Relaxed structures from a DFT study of these cases:
- P on Si's site with added H near the interface of HfO2/SiO2 on Si0.75Ge0.25(001) strained to Si
- P on Si's site near the interface of HfO2/SiO2 on Si0.75Ge0.25(001) strained to Si

They can include metastable forms and reference structures, such as a clean host or a free molecule. Learned potentials proposed many of the starting structures, and made any amorphous part.

A periodic cell (Ge22H5Hf33O130PSi99), relaxed in r2SCAN:
290
Lattice="10.8885 0 0 0 10.8885 0 1.0626 -0.3853 38.1647" pbc="T T T"
O 2.874 2.751 0.071
O 8.345 8.121 0.12
Si 4.075 3.853 0.216
Si 9.504 9.262 0.195
Si 1.623 1.738 0.321
Si 2.027 7.047 0.289
Si 4.105 9.374 0.263
Si 7.234 6.971 0.396
Si 7.531 1.79 0.48
Si 9.177 3.556 0.472
Ge 2.863 0.043 1.522
Si 0.276 8.13 1.489
Si 8.545 0.04 1.627
Si 5.709 2.765 1.597
Si 3.1 5.495 1.63
Ge 5.621 8.172 1.619
Ge 8.341 5.377 1.714
Ge 0.099 2.743 1.757
Si 4.33 1.359 2.921
Si 9.845 6.773 2.945
Ge 1.593 4.196 2.987
Si 1.559 9.508 2.953
Ge 7.055 9.598 2.96
Si 6.956 4.079 3.114
Si 4.373 6.793 3.095
Si 9.802 1.278 3.163
Ge 2.97 2.719 4.341
Ge 8.44 8.141 4.331
Si 5.649 0.026 4.358
Si 8.381 2.7 4.409
Si 0.238 5.492 4.42
Si 2.949 8.184 4.351
Si 0.299 10.827 4.45
Si 5.695 5.459 4.49
Si 7.014 1.353 5.733
Si 1.607 6.837 5.735
Si 9.783 9.5 5.75
Si 1.629 1.347 5.786
Si 4.308 4.09 5.756
Si 9.773 4.076 5.761
Si 7.083 6.808 5.808
Si 4.323 9.528 5.75
Si 3.004 0.018 7.149
Ge 8.402 -0.011 7.105
Si 0.249 2.711 7.137
Ge 5.649 2.7 7.122
Ge 2.959 5.465 7.128
Ge 0.222 8.132 7.147
Si 5.697 8.174 7.144
Si 8.452 5.449 7.156
Si 9.784 1.34 8.507
Si 1.605 4.08 8.502
Ge 7.043 4.088 8.522
Si 4.354 6.802 8.528
Ge 1.606 9.545 8.528
Si 7.056 9.521 8.522
Si 4.332 1.35 8.562
Si 9.775 6.777 8.575
Si 5.737 0.005 9.895
Si 11.08 -0.022 9.908
Ge 8.403 2.66 9.929
Si 2.974 2.756 9.875
Si 0.289 5.426 9.898
Si 5.67 5.438 9.914
Ge 2.997 8.158 9.945
Si 8.412 8.179 9.9
Si 1.591 1.368 11.145
Si 9.803 4.072 11.204
Si 7.032 6.824 11.217
Si 4.34 4.069 11.314
Si 1.606 6.78 11.325
Si 9.738 9.514 11.348
Si 4.407 9.565 11.257
Si 7.052 1.284 11.38
Ge 3.016 0.097 12.527
Ge 8.459 5.481 12.533
Ge 11.08 2.625 12.557
Si 5.691 2.679 12.705
Si 3.024 5.48 12.681
Ge 5.712 8.17 12.677
Si 11.134 8.152 12.689
Si 8.374 -0.082 12.818
Ge 1.597 4.044 13.885
Si 7.097 4.129 13.904
Si 1.715 9.547 13.876
Si 4.344 1.324 14.117
Si 9.777 1.292 14.099
Si 4.373 6.821 14.113
Si 9.754 6.799 14.059
Ge 7.031 9.427 14.336
Si 10.928 5.17 15.225
P 5.845 5.455 15.242
Si 0.605 0.154 15.293
Si 2.685 2.512 15.268
Si 8.665 2.986 15.294
Si 3.315 8.678 15.371
Si 5.086 10.36 15.408
Si 8.146 7.646 15.586
O 1.624 1.356 15.738
O 9.82 4.065 15.79
O 6.999 6.485 15.855
H 0.799 5.784 16.337
O 7.961 2.331 16.62
O 3.026 3.345 16.633
O 11.224 10.232 16.696
H 5.356 -0.125 16.818
O 2.473 8.584 16.823
H 3.886 5.993 17.05
O 8.768 7.951 17.084
O 4.655 6.121 17.611
Si 1.261 9.302 17.671
O 6.288 3.802 17.928
Si 7.629 2.878 18.114
O 10.002 5.869 18.118
Si 2.504 3.303 18.173
O 0.96 3.869 18.25
Si 9.711 7.446 18.319
O 11.138 8.207 18.3
Si 5.113 4.811 18.468
O 9.053 3.517 18.633
O 2.596 1.788 18.696
Si 10.399 4.447 18.793
O 3.705 4.111 18.938
O 1.916 10.161 18.881
O 7.189 1.685 19.115
Si 2.008 0.676 19.697
O 5.901 5.526 19.669
O 8.953 7.695 19.762
O 11.405 1.21 20.07
O 6.582 10.162 20.129
Si 7.395 0.68 20.37
O 10.638 4.713 20.359
O 9.002 0.41 20.505
O 2.88 0.554 21.05
Si 6.368 5.152 21.148
Si 10.297 1.05 21.209
O 7.813 4.504 21.385
Si 9.183 7.985 21.351
Hf 5.991 8.831 21.446
O 10.387 8.931 21.643
O 5.278 4.096 21.746
O 6.977 1.296 21.798
O 3.272 5.749 21.849
O 6.371 6.66 21.784
Hf 9.72 4.479 22.026
O 10.023 2.44 22.073
O 4.155 8.234 22.072
O 7.853 8.606 22.169
O 9.306 6.603 22.254
O 1.552 7.686 22.301
O 2.803 3.144 22.373
Si 3.857 4.351 22.42
O 10.868 0.245 22.504
Si 3.015 7.181 22.542
O 5.397 10.272 22.733
Hf 3.109 1.025 22.963
O 11.288 4.84 23.329
Hf 0.658 9.216 23.251
O 2.536 9.951 23.44
Hf 7.579 6.66 23.538
Hf 6.55 0.874 23.689
O 4.862 1.957 23.76
O 1.53 1.782 23.88
O 6.463 5.025 24.014
Hf 10.388 1.514 24.134
O 3.798 4.596 24.069
O 8.374 1.989 24.161
O 8.852 4.886 24.151
O 3.338 7.204 24.216
O 5.876 7.63 24.27
Hf 4.429 9.188 24.284
Hf 1.803 3.807 24.358
O 11.46 7.823 24.804
Hf 10.42 6.04 24.925
O 10.615 10.578 24.906
O 8.736 7.483 24.981
O 6.191 10.166 25.051
O 3.679 0.331 25.207
Hf 7.486 3.614 25.191
Hf 5.027 5.929 25.172
O 10.971 3.064 25.428
O 6.559 1.681 25.708
O 1.363 5.473 25.657
Hf 4.522 2.199 25.883
O 2.685 2.983 26.07
O 5.567 4.01 26.112
Hf 2.143 7.316 26.173
O 3.698 8.772 26.187
O 6.695 6.26 26.508
O 3.745 6.031 26.687
O 8.574 9.771 26.7
O 9.774 5.994 26.795
Hf 6.786 -0.249 26.919
O 1.427 0.762 27.017
Hf 8.278 7.59 26.971
O 1.259 9.106 27.031
Hf 10.499 10.405 26.956
O 7.981 3.751 27.081
Hf 2.997 10.469 27.059
O 9.899 1.441 27.193
Hf 0.916 2.702 27.33
O 4.673 0.876 27.505
O 6.468 8.808 27.718
Hf 6.495 4.907 28.075
O 1.927 6.899 28.238
O 9.95 7.948 28.198
O 7.244 1.126 28.352
O 10.37 3.9 28.371
Hf 8.858 2.481 28.542
O 2.223 3.785 28.482
O 4.886 3.658 28.632
Hf 3.358 5.467 28.66
O 8.007 6.163 28.734
Hf 9.938 5.842 28.924
O 5.207 6.378 29.02
O 2.755 9.71 29.021
O 10.608 10.328 29.042
Hf 0.82 8.503 29.141
Hf 5.581 1.868 29.37
O 0.911 1.859 29.51
O 7.286 3.457 29.572
Hf 5.749 8.32 29.552
O 5.391 10.472 29.82
O 3.712 1.492 30.055
O 11.057 6.926 30.279
O 9.264 1.866 30.437
Hf 2.347 2.96 30.36
O 2.887 5.102 30.546
O 7.37 8.201 30.524
Hf 10.89 0.479 30.748
Hf 3.585 10.347 30.677
O 9.528 4.651 30.901
O 4.384 8.456 31.047
O 0.918 9.349 31.049
O 5.843 2.481 31.399
Hf 7.92 3.226 31.559
O 1.937 0.842 31.763
O 1.046 3.67 31.817
Si 10.568 4.487 32.118
Si 7.7 8.393 32.093
O 3.497 3.367 32.227
O 7.062 4.914 32.225
Hf 11.155 7.853 32.299
O 9.871 0.075 32.436
O 2.382 7.195 32.422
O 9.161 7.833 32.36
O 7.448 9.94 32.468
Hf 2.504 5.168 32.62
Si 4.824 2.583 32.672
O 7.797 1.691 32.795
O 11.223 5.797 32.785
O 6.488 7.577 32.907
O 3.202 9.821 32.86
O 4.252 1.101 33.045
Si 8.398 0.229 33.08
Si 2.74 0.459 33.149
O 4.715 5.928 33.097
Hf 4.044 7.936 33.118
O 9.745 3.566 33.214
Si 6.365 5.924 33.241
O 5.44 3.303 34.001
O 11.198 8.705 34.089
O 1.917 0.763 34.467
O 2.431 5.167 34.581
O 8.258 0.04 34.703
O 7.182 5.825 34.651
Si 9.973 3.414 34.874
O 3.408 7.585 34.975
O 11.503 2.868 35.206
O 8.784 2.484 35.418
O 9.634 4.894 35.413
O 9.258 7.452 35.391
O 3.485 2.53 35.478
Si 5.114 2.78 35.527
Si 10.758 8.119 35.518
Si 1.954 1.948 35.583
Si 8.487 6.044 35.606
Si 2.434 6.42 35.6
Si 7.801 1.215 35.711
O 6.189 1.544 35.665
O 11.816 6.952 35.883
O 5.457 3.778 36.773
O 10.826 9.198 36.763
O 1.866 1.257 37.045
O 2.85 5.843 37.065
O 7.876 5.967 37.109
O 8.129 0.744 37.212
H 5.82 9.556 37.218
H 10.743 3.606 37.322
O 4.054 7.887 37.958

A periodic cell (Ge22H5Hf33O130PSi99, charge +1, net moment 1 μB), relaxed in r2SCAN:
290
Lattice="10.8885 0 0 0 10.8885 0 1.0626 -0.3853 38.1647" pbc="T T T"
O 2.866 2.735 0.091
O 8.335 8.105 0.146
Si 4.068 3.836 0.224
Si 9.495 9.245 0.207
Si 1.612 1.723 0.321
Si 2.018 7.029 0.29
Si 4.097 9.357 0.278
Si 7.224 6.952 0.404
Si 7.523 1.773 0.48
Si 9.167 3.539 0.482
Ge 2.849 0.025 1.532
Si 0.267 8.107 1.498
Si 8.533 0.022 1.636
Si 5.7 2.742 1.604
Si 3.089 5.476 1.639
Ge 5.61 8.149 1.636
Ge 8.326 5.355 1.727
Ge 0.087 2.72 1.767
Si 4.319 1.337 2.93
Ge 1.581 4.174 2.995
Si 9.834 6.751 2.955
Si 1.549 9.486 2.964
Ge 7.044 9.579 2.971
Si 6.946 4.051 3.127
Si 4.36 6.768 3.11
Si 9.791 1.256 3.175
Ge 8.428 8.118 4.342
Si 5.635 0.003 4.371
Ge 2.957 2.695 4.35
Si 8.372 2.675 4.425
Si 0.225 5.468 4.432
Si 2.936 8.162 4.367
Si 5.682 5.427 4.504
Si 0.287 10.802 4.463
Si 7.003 1.325 5.749
Si 1.619 1.322 5.798
Si 4.292 4.059 5.773
Si 9.764 4.051 5.778
Si 1.592 6.812 5.751
Si 7.073 6.779 5.815
Si 4.312 9.505 5.766
Si 9.771 9.475 5.765
Ge 8.388 -0.043 7.124
Ge 5.636 2.669 7.141
Ge 2.943 5.438 7.143
Si 2.992 -0.005 7.166
Si 0.241 2.684 7.154
Si 8.442 5.426 7.172
Ge 0.206 8.104 7.168
Si 5.684 8.137 7.151
Si 9.77 1.316 8.519
Si 1.595 4.053 8.526
Ge 7.026 4.068 8.534
Si 4.338 6.774 8.541
Ge 1.593 9.519 8.545
Si 7.047 9.469 8.532
Si 4.325 1.317 8.587
Si 9.763 6.749 8.603
Si 5.724 -0.061 9.902
Si 11.065 -0.047 9.92
Ge 8.386 2.64 9.936
Si 2.977 2.741 9.901
Si 0.278 5.397 9.928
Si 5.653 5.417 9.934
Si 8.392 8.137 9.938
Ge 2.981 8.123 9.963
Si 1.583 1.348 11.143
Si 9.768 4.054 11.228
Si 7.002 6.783 11.27
Si 4.392 9.511 11.288
Si 7.04 1.236 11.354
Si 4.345 4.06 11.356
Si 1.599 6.753 11.357
Si 9.728 9.482 11.364
Ge 2.998 0.068 12.524
Ge 11.074 2.608 12.547
Ge 8.419 5.447 12.607
Si 5.686 2.608 12.691
Si 3.006 5.452 12.743
Si 11.115 8.119 12.716
Si 8.37 -0.089 12.814
Ge 5.708 8.142 12.755
Si 7.279 3.814 13.858
Ge 1.561 4.016 13.908
Si 1.677 9.553 13.883
Si 9.823 1.239 14.081
Si 4.32 1.303 14.103
Si 9.739 6.772 14.102
Si 4.17 6.978 14.206
Ge 7.021 9.474 14.362
Si 0.595 0.135 15.308
Si 2.667 2.478 15.261
Si 8.779 2.864 15.346
H 5.893 4.612 15.268
Si 10.926 5.152 15.268
Si 3.243 8.803 15.431
Si 5.075 10.403 15.45
Si 8.194 7.754 15.61
P 5.563 5.94 15.694
O 1.627 1.322 15.772
O 9.843 4.026 15.838
O 6.97 6.595 15.85
H 0.814 5.782 16.356
O 3.072 3.317 16.599
O 8.084 2.196 16.664
O 11.164 10.229 16.706
H 5.351 -0.06 16.851
O 2.449 8.653 16.883
O 4.942 5.828 17.124
O 8.777 7.987 17.12
Si 1.224 9.364 17.721
O 6.396 3.734 17.848
Si 7.738 2.808 18.13
Si 2.544 3.37 18.139
O 10.003 5.898 18.134
O 1.011 3.945 18.221
Si 5.239 4.745 18.365
Si 9.717 7.473 18.367
O 11.135 8.249 18.361
O 9.128 3.507 18.628
O 2.655 1.895 18.754
O 3.765 4.245 18.811
Si 10.445 4.479 18.807
O 1.886 10.273 18.878
O 7.223 1.686 19.154
O 5.932 5.579 19.534
Si 2.022 0.77 19.724
O 8.934 7.724 19.783
O 11.422 1.32 20.08
O 6.601 10.166 20.138
Si 7.432 0.667 20.404
O 10.68 4.734 20.367
O 9.044 0.414 20.493
O 2.894 0.587 21.059
Si 6.374 5.215 21.057
Si 10.313 1.094 21.213
O 7.816 4.552 21.278
Si 9.17 8.023 21.374
Hf 5.977 8.871 21.484
O 5.264 4.172 21.641
O 6.373 6.708 21.704
O 10.37 8.974 21.655
O 7.023 1.281 21.827
O 3.245 5.786 21.822
Hf 9.706 4.508 22.019
O 4.133 8.263 22.021
O 9.995 2.472 22.074
O 9.298 6.627 22.246
O 7.846 8.635 22.202
O 2.83 3.168 22.345
O 1.534 7.725 22.291
Si 3.861 4.395 22.381
O 10.897 0.29 22.496
Si 3 7.219 22.523
O 5.354 10.326 22.747
Hf 3.131 1.057 22.978
O 11.282 4.858 23.31
Hf 0.655 9.253 23.258
O 2.537 9.98 23.445
Hf 7.567 6.693 23.523
Hf 6.551 0.89 23.723
O 4.878 2.001 23.773
O 1.54 1.821 23.869
O 3.805 4.641 24.028
O 6.455 5.056 23.974
Hf 10.393 1.55 24.138
O 8.844 4.903 24.119
O 8.376 2.014 24.173
O 3.33 7.247 24.196
O 5.862 7.663 24.216
Hf 1.815 3.842 24.343
Hf 4.408 9.228 24.299
O 11.448 7.849 24.799
Hf 10.413 6.06 24.912
O 10.616 10.61 24.898
O 8.725 7.493 24.966
Hf 5.022 5.958 25.149
O 6.195 10.178 25.058
O 3.688 0.357 25.207
Hf 7.479 3.643 25.177
O 10.977 3.098 25.419
O 1.363 5.501 25.635
O 6.561 1.699 25.725
Hf 4.526 2.224 25.909
O 2.691 3.019 26.053
O 5.565 4.04 26.077
Hf 2.136 7.339 26.168
O 3.697 8.794 26.194
O 6.692 6.28 26.479
O 3.741 6.051 26.666
O 8.578 9.787 26.695
O 9.775 6.012 26.781
Hf 6.788 -0.239 26.933
O 1.433 0.788 27.005
Hf 8.278 7.606 26.965
O 1.256 9.128 27.028
Hf 10.498 10.432 26.952
O 7.978 3.771 27.066
Hf 2.993 10.487 27.072
O 9.903 1.467 27.182
Hf 0.915 2.727 27.322
O 4.676 0.88 27.511
O 6.478 8.812 27.718
Hf 6.492 4.923 28.055
O 1.925 6.916 28.229
O 9.947 7.957 28.198
O 7.252 1.137 28.356
O 10.37 3.922 28.364
Hf 8.857 2.502 28.538
O 2.228 3.797 28.473
O 4.893 3.649 28.584
Hf 3.351 5.484 28.647
O 8 6.181 28.715
Hf 9.933 5.86 28.923
O 5.204 6.382 29.004
O 2.747 9.73 29.025
O 10.605 10.345 29.033
Hf 0.812 8.519 29.141
Hf 5.586 1.883 29.368
O 0.91 1.875 29.502
O 7.283 3.477 29.563
Hf 5.752 8.321 29.553
O 5.397 10.475 29.812
O 3.717 1.505 30.052
O 11.056 6.937 30.277
O 9.263 1.885 30.43
Hf 2.347 2.97 30.355
O 2.899 5.11 30.535
O 7.368 8.193 30.53
Hf 10.888 0.495 30.744
Hf 3.596 10.358 30.677
O 9.524 4.668 30.899
O 4.385 8.463 31.045
O 0.9 9.362 31.047
O 5.84 2.502 31.395
Hf 7.917 3.242 31.556
O 1.935 0.855 31.757
O 1.044 3.688 31.805
Si 10.565 4.501 32.115
Si 7.697 8.401 32.098
O 3.492 3.376 32.227
O 7.061 4.927 32.23
Hf 11.15 7.865 32.302
O 9.868 0.091 32.43
O 2.38 7.208 32.419
O 9.158 7.844 32.369
O 7.445 9.952 32.457
Hf 2.502 5.18 32.613
Si 4.82 2.595 32.67
O 7.793 1.704 32.791
O 11.221 5.81 32.784
O 6.486 7.589 32.918
O 3.199 9.831 32.854
O 4.25 1.111 33.037
Si 8.393 0.241 33.072
Si 2.737 0.47 33.143
O 4.711 5.938 33.096
Hf 4.04 7.946 33.12
O 9.748 3.575 33.211
Si 6.361 5.935 33.245
O 5.433 3.308 34.005
O 11.194 8.707 34.099
O 1.916 0.769 34.464
O 2.428 5.17 34.575
O 8.254 0.045 34.694
O 7.175 5.829 34.659
Si 9.972 3.417 34.872
O 3.405 7.586 34.979
O 11.5 2.872 35.214
O 8.786 2.485 35.419
O 9.63 4.894 35.418
O 9.253 7.451 35.406
O 3.483 2.528 35.489
Si 5.111 2.779 35.529
Si 10.755 8.114 35.525
Si 1.95 1.95 35.583
Si 8.482 6.041 35.611
Si 2.432 6.418 35.597
Si 7.801 1.217 35.706
O 6.189 1.546 35.666
O 11.814 6.949 35.891
O 5.45 3.768 36.787
O 10.819 9.185 36.78
O 1.859 1.253 37.047
O 2.847 5.833 37.064
O 7.872 5.956 37.117
O 8.127 0.738 37.209
H 5.821 9.541 37.24
H 10.738 3.595 37.336
O 4.046 7.872 37.975

A periodic cell (Ge22H5Hf33O130PSi99, charge +2), relaxed in r2SCAN:
290
Lattice="10.8885 0 0 0 10.8885 0 1.0626 -0.3853 38.1647" pbc="T T T"
O 2.839 2.757 0.107
Si 4.046 3.853 0.226
O 8.306 8.129 0.16
Si 9.474 9.261 0.209
Si 1.587 1.741 0.325
Si 1.996 7.046 0.292
Si 4.066 9.382 0.288
Si 7.202 6.969 0.406
Si 7.501 1.794 0.485
Si 9.139 3.564 0.491
Ge 2.819 0.048 1.547
Si 0.241 8.124 1.507
Si 8.511 0.043 1.641
Si 5.674 2.763 1.615
Si 3.068 5.496 1.643
Ge 5.582 8.167 1.637
Ge 8.296 5.377 1.743
Ge 0.06 2.74 1.77
Si 4.289 1.363 2.942
Ge 1.552 4.199 2.997
Si 9.804 6.776 2.968
Si 1.516 9.51 2.976
Ge 7.014 9.602 2.971
Si 6.91 4.078 3.144
Si 4.331 6.794 3.118
Si 9.761 1.282 3.183
Si 5.607 0.027 4.378
Ge 2.924 2.723 4.359
Si 8.341 2.701 4.436
Si 0.196 5.491 4.439
Ge 8.395 8.147 4.351
Si 2.907 8.187 4.377
Si 5.645 5.459 4.526
Si 0.253 10.829 4.478
Si 1.584 1.355 5.812
Si 6.971 1.35 5.759
Si 4.249 4.088 5.791
Si 9.731 4.08 5.788
Si 1.561 6.836 5.76
Si 7.039 6.818 5.835
Si 4.281 9.533 5.776
Si 9.734 9.503 5.78
Ge 8.349 -0.014 7.144
Ge 5.602 2.697 7.148
Si 2.961 0.026 7.174
Si 0.202 2.716 7.171
Ge 2.897 5.464 7.169
Si 8.41 5.458 7.182
Ge 11.062 8.128 7.174
Si 5.651 8.182 7.179
Si 9.73 1.348 8.536
Ge 6.991 4.099 8.54
Ge 1.559 9.549 8.546
Si 4.29 1.349 8.598
Si 1.534 4.09 8.563
Si 4.306 6.801 8.552
Si 9.726 6.782 8.614
Si 7.006 9.523 8.577
Si 11.028 -0.024 9.924
Si 2.938 2.768 9.907
Si 5.627 5.448 9.946
Si 5.687 0.011 9.958
Ge 8.341 2.675 9.953
Si 11.095 5.434 9.977
Ge 2.947 8.153 9.964
Si 8.363 8.169 9.955
Si 1.548 1.369 11.143
Si 9.686 4.084 11.288
Si 6.979 6.808 11.287
Si 4.357 9.534 11.297
Si 7.005 1.322 11.429
Si 4.306 4.089 11.354
Si 1.556 6.802 11.365
Si 9.692 9.52 11.378
Ge 2.941 0.068 12.524
Ge 11.03 2.62 12.543
Si 2.985 5.495 12.716
Ge 8.333 5.47 12.698
Si 11.082 8.165 12.733
Si 8.333 -0.058 12.833
Si 5.635 2.714 12.781
Ge 5.692 8.174 12.755
Ge 1.515 4.071 13.872
Si 1.653 9.57 13.928
Si 4.3 1.273 14.092
Si 9.767 1.29 14.089
Si 9.719 6.814 14.124
Si 7.011 4.065 14.166
Si 4.236 6.906 14.197
Ge 7.009 9.49 14.387
Si 2.584 2.43 15.114
Si 10.904 5.189 15.285
Si 0.543 0.163 15.354
Si 8.729 2.92 15.387
P 5.835 5.709 15.389
Si 3.257 8.752 15.437
Si 5.054 10.392 15.474
Si 8.201 7.783 15.654
O 1.556 1.393 15.822
O 9.822 4.062 15.85
O 6.955 6.655 15.957
H 3.635 4.098 16.386
H 0.815 5.787 16.375
O 3.04 3.336 16.565
O 8.204 2.12 16.706
O 5.036 5.261 16.724
O 11.174 10.236 16.749
H 5.304 -0.04 16.871
O 2.445 8.614 16.877
O 8.809 7.995 17.152
Si 1.24 9.336 17.734
O 6.536 3.589 17.936
Si 7.877 2.684 18.196
Si 2.553 3.353 18.24
O 10.003 5.873 18.162
O 1.071 3.973 18.263
Si 5.372 4.635 18.265
Si 9.734 7.459 18.4
O 11.163 8.216 18.374
O 2.69 1.851 18.711
O 9.249 3.42 18.672
O 3.858 4.203 18.711
Si 10.48 4.483 18.867
O 1.933 10.239 18.872
O 7.343 1.546 19.169
O 5.961 5.606 19.382
Si 2.064 0.725 19.73
O 8.956 7.717 19.804
O 0.585 1.303 20.065
O 6.653 10.075 20.145
Si 7.516 0.544 20.435
O 10.739 4.748 20.409
O 9.13 0.306 20.506
Si 6.4 5.228 20.941
O 2.961 0.565 21.037
Si 10.369 1.054 21.21
O 7.835 4.543 21.151
Si 9.178 8.005 21.401
O 5.271 4.201 21.523
Hf 5.975 8.834 21.517
O 6.399 6.697 21.622
O 10.369 8.96 21.697
O 7.106 1.182 21.843
O 3.231 5.764 21.795
O 4.121 8.232 21.948
O 10.005 2.437 22.038
Hf 9.693 4.472 22.029
O 9.302 6.591 22.237
O 7.857 8.602 22.235
O 2.885 3.132 22.287
Si 3.889 4.382 22.331
O 1.532 7.704 22.292
O 10.986 0.281 22.489
Si 3.001 7.2 22.5
O 5.333 10.319 22.756
Hf 3.176 1.038 22.976
O 11.287 4.814 23.295
Hf 0.677 9.236 23.275
O 2.565 9.959 23.438
Hf 7.575 6.679 23.51
Hf 6.576 0.85 23.74
O 4.915 1.985 23.766
O 1.584 1.82 23.855
O 6.465 5.038 23.937
O 3.833 4.623 23.98
Hf 10.428 1.54 24.132
O 8.853 4.871 24.09
O 8.404 1.997 24.168
O 3.346 7.235 24.173
O 5.862 7.653 24.151
Hf 1.846 3.832 24.329
Hf 4.408 9.222 24.315
O 11.456 7.829 24.806
Hf 10.425 6.035 24.901
O 8.733 7.463 24.95
O 10.636 10.603 24.891
Hf 5.031 5.938 25.121
O 6.212 10.148 25.065
O 3.709 0.342 25.202
Hf 7.486 3.62 25.163
O 11.004 3.078 25.408
O 1.381 5.483 25.612
O 6.583 1.675 25.724
Hf 4.544 2.206 25.916
O 2.715 3.012 26.04
O 5.577 4.024 26.044
Hf 2.146 7.319 26.169
O 3.707 8.775 26.198
O 6.698 6.27 26.447
O 3.754 6.029 26.645
O 8.595 9.771 26.685
O 9.791 5.993 26.767
Hf 6.804 -0.258 26.944
O 1.451 0.778 26.998
O 7.988 3.758 27.049
Hf 8.293 7.59 26.955
O 1.268 9.116 27.025
Hf 10.511 10.423 26.954
Hf 3.002 10.471 27.082
O 9.919 1.458 27.181
Hf 0.93 2.715 27.321
O 4.691 0.859 27.509
O 6.5 8.79 27.719
Hf 6.503 4.913 28.033
O 1.938 6.898 28.221
O 9.96 7.938 28.187
O 7.267 1.125 28.357
O 10.383 3.913 28.356
Hf 8.869 2.494 28.537
O 4.91 3.628 28.548
O 2.245 3.777 28.468
Hf 3.364 5.466 28.641
O 8.009 6.173 28.691
Hf 9.943 5.849 28.921
O 5.216 6.365 28.99
O 2.754 9.721 29.028
O 10.612 10.332 29.028
Hf 0.821 8.507 29.142
Hf 5.599 1.875 29.366
O 0.916 1.863 29.495
O 7.291 3.473 29.553
Hf 5.763 8.304 29.554
O 5.41 10.461 29.803
O 3.73 1.498 30.048
O 11.066 6.926 30.272
O 9.271 1.881 30.427
Hf 2.35 2.956 30.358
O 2.913 5.096 30.527
O 7.376 8.178 30.534
Hf 10.892 0.485 30.745
Hf 3.613 10.351 30.678
O 9.527 4.667 30.89
O 4.395 8.454 31.042
O 0.897 9.355 31.045
O 5.843 2.506 31.39
Hf 7.92 3.241 31.553
O 1.94 0.853 31.751
O 1.046 3.687 31.799
Si 10.567 4.5 32.109
Si 7.701 8.394 32.103
O 3.49 3.369 32.228
O 7.065 4.923 32.232
Hf 11.153 7.862 32.307
O 9.871 0.091 32.431
O 2.384 7.204 32.416
O 9.163 7.834 32.373
O 7.452 9.945 32.459
Hf 2.507 5.177 32.611
Si 4.823 2.593 32.669
O 7.793 1.7 32.784
O 11.225 5.807 32.781
O 3.203 9.829 32.848
O 6.487 7.584 32.921
O 4.256 1.106 33.033
Si 8.395 0.239 33.072
Si 2.741 0.468 33.14
O 4.711 5.933 33.095
Hf 4.044 7.942 33.121
O 9.746 3.577 33.206
Si 6.361 5.93 33.247
O 5.429 3.309 34.005
O 11.192 8.707 34.101
O 1.918 0.771 34.46
O 2.425 5.173 34.575
O 8.251 0.05 34.697
O 7.17 5.826 34.663
Si 9.967 3.42 34.867
O 3.404 7.587 34.979
O 11.493 2.873 35.214
O 8.778 2.492 35.416
O 9.627 4.897 35.417
O 9.249 7.454 35.412
O 3.477 2.53 35.493
Si 5.104 2.783 35.529
Si 10.749 8.118 35.527
Si 1.943 1.952 35.58
Si 8.478 6.042 35.612
Si 2.427 6.423 35.596
Si 7.795 1.224 35.705
O 6.182 1.552 35.669
O 11.812 6.956 35.897
O 5.437 3.771 36.791
O 10.806 9.19 36.784
O 1.845 1.26 37.048
O 2.841 5.844 37.069
O 7.869 5.96 37.122
O 8.115 0.756 37.215
H 10.71 3.628 37.347
H 5.789 9.573 37.254
O 4.012 7.902 37.986
